GaHgITe (P3m1), nanosheet, 1L nanosheet | rVV10 (remark: doubtful) | electron affinity χ: 4.27 eV
B2C2Mg(001) (Pnnm), 9.7 Å thick film | PBEsol+D3(BJ) | electron affinity χ: 3.73 eV
AlAs3Ga2(10-10) (P31m), 12.0 Å thick film | GAM | electron affinity χ: 3.66 eV
Ge5S2Se2Te(010) (Cm), 5.9 Å thick film | HISS+SOC | electron affinity χ: 4.09 eV